According to r2SCAN ΔSCF, the Li$_\text{i}$–Zn$_\text{Ga}$ pair in wurtzite GaN (space group P6$_{3}$mc) (charge 0, atom: Li with 5 N at 1.93 to 2.50 Å, 1 Zn at 2.24 Å and 5 Ga at 2.32 to 2.50 Å, part of the defect) (remark: such values missed their lab check, which had only other elements) has a ΔE$_{B}$(Li 1s) relative to Li_Ga (q = -2) of 3.42 eV, a Li 1s BE shift due to initial-state effects, relative to the Li-on-Ga defect at q = -2 of 3.85 eV and a final-state relaxation contribution to the Li 1s BE shift (reference: Li on the Ga sublattice at charge -2) of -0.43 eV.
At the PBEsol ΔSCF on r2SCAN geometries level, the Li$_\text{i}$–Ga$_\text{Ge}$ pair in diamond-cubic Ge (space group Fd-3m) (at the measured lattice, charge 0, atom: Li with 1 Ga at 2.49 Å and 9 Ge at 2.56 to 2.89 Å, part of the defect) (remark: such values missed their lab check, which had only other elements; one k-point can split like atoms by about 0.3 eV) shows a Li 1s XPS chemical shift vs. interstitial Li (q = +1) of -0.34 eV.
At the PBEsol ΔSCF on r2SCAN geometries level, Ge on Al's site next to Li on Al's site in wurtzite AlN (space group P63mc) (charge -1, atom: Li with 4 N at 2.01 to 2.06 Å, part of the defect) (remark: such values missed their lab check, which had only other elements) shows a ΔE$_{B}$(Li 1s) relative to Li_Al (q = -2) of 0.54 eV.